clean Cu(100) single-crystal surface, ordered monolayer of the carboxylic acid C12H24O2 (R-COOH → RCOO* + ½ H2, R = undecyl), 5.26 molecules per nm², 2 per cell by optB88-vdW on rev-vdW-DF2 geometries (remark: not checked against measurements; noisy by about 0.05 eV) -> work function of the surface without the monolayer 4.85 eV